Ti4Ir3 in P63/m, #176, neutral C at an interstitial site (C_{i}), supercell of 28 atoms
functional: PBEsol
electronic DOS in a window of about ±0.4 eV centered on the Fermi energy: 0.742 states/eV per atom

WSi4C5 in R3m
functional: GFN1-xTB (tight binding)
electronic DOS in a window of about ±0.4 eV centered on the Fermi energy: 0.247 states/eV per atom
G_Hill: 106.3 GPa
VRH Young's modulus: 269.4 GPa
second-order elastic constant C11: 335.4 GPa
second-order elastic constant C12: 119.0 GPa
second-order elastic constant C13: 104.7 GPa

Sr7Ag3 in P63mc, #186, Li substitutional on Ag (Li_{Ag}), x_Li = 8.33%
functional: r2SCAN
electronic DOS in a window of about ±0.4 eV centered on the Fermi energy: 0.860 states/eV per atom

NbW2AlN4 in Pm, neutral N vacancy (site 1 of 4), 32-atom cell
functional: r2SCAN+SOC
remark: doubtful: the average over energy may be far from the value at the Fermi level itself, and can even change the other way
electronic DOS in a window of about ±0.4 eV centered on the Fermi energy: 0.363 states/eV per atom